Computed values

Compound, Space group, Case, Method, Remark, ΔE_sub [eV]
beta-WB, "Cmcm, no. 63", "vanadium at the W position, sublattice concentration 1/14", DFT (r2SCAN), -, -1.4
Mg2SiO4, "P-3m1, no. 164", "Cu at the Mg position (Cu_Mg) (site 2 of 2), sublattice concentration 1/12", DFT (PBEsol), -, 5.2
Ca2TaPt3Ge4, "C222, no. 21", "Sb at the Ge position (Sb_Ge) (site 3 of 3), sublattice concentration 1/12", DFT (PBEsol), -, 0.3
Ga6P5As, "P31m, no. 157", "C at the P position (C_P) (site 1 of 2), sublattice concentration 1/15", DFT (PBEsol), doubtful, 2.6